Calculations on NaAg11Sb4O16 (P2) with r2SCAN meta-GGA (remark: doubtful: the cell and its end members may not have kept one structure) yield an enthalpy of mixing ΔH_mix from the P4122 end members Ag3SbO4 and Na3SbO4 of 0.480 meV/atom.